First-principles data

r²SCAN predicts that Mg3Rh3In (No. 166) has an absorption of a small sphere in water (400 to 700 nm) of 20 μm²/μm³ and an absorption of a small sphere in water (700 to 1350 nm) of 5.1 μm²/μm³.
r²SCAN gives LaPt5Sn2 (No. 71) a volume of 20.0 Å³ per atom.
r²SCAN predicts that Y3Pd2PtIn3 (No. 189) has an interband ε2 (3 eV) of 10 and an interband ε2 (5 eV) of 7.5.
r²SCAN gives LaNiPdSnAs (No. 129) a reflectance (450 nm) of 46 %, a reflectance (550 nm) of 47 %, a reflectance (633 nm) of 53 % and a reflectance (650 nm) of 54 %.
r²SCAN gives L10 MgIn a bulk modulus of 47 GPa.
r²SCAN predicts that Ta2WCr (No. 123) has a sizes of spin moments (with spin-orbit coupling, Cr) of 1.03 μB.
r²SCAN predicts that L12 TiAl3 (Pm-3m) has a mean Bader basin volume (Ti) of 12.2 Å³ and a mean Bader basin volume (Al) of 16.6 Å³.
r²SCAN gives PdPtAg14 (No. 38) a mean Bader basin volume (Pd) of 17.0 Å³, a mean Bader basin volume (Pt) of 19.6 Å³ and a mean Bader basin volume (Ag) of 16.8 Å³.
r2SCAN+U predicts that Mg14NiCoO16 (Pmmm) has a nearest neighbours (Mg–O) of 2.08 Å, a nearest neighbours (Ni–O) of 2.09 Å and a nearest neighbours (Co–O) of 2.10 Å.
r²SCAN gives Ti2V2Al (No. 139) a permittivity at 633 nm (ε1) of 5.5 and a permittivity at 633 nm (ε2) of 28.
HSE06 gives NaPu2Cl6 (No. 136) a calculated band gap of 0.36 eV.
r²SCAN predicts that KTlZnF6 (No. 163) has a hole mass (in the ab plane) of 16 m_e.
r²SCAN gives HoNiSn (No. 62) a nearest neighbours (Ni–Sn) of 2.57 Å and a nearest neighbours (Ho–Ni) of 2.98 Å.
r2SCAN+SOC gives CsKCdBr4 (No. 11) a r2SCAN gap with the coupling of 3.77 eV.
r2SCAN+rVV10 predicts that Ta4MoOSe9 (R3m) has a net moment of 0.09 μB per atom.
r²SCAN gives Ca4Mn2O7 (No. 64) a Neel temperature of 206 K, a mean field temperature of 402 K, a Curie Weiss temperature of -411 K, a magnon bandwidth of 63 meV, a fastest magnon speed of 25 km/s and a slowest magnon speed of 4.9 km/s.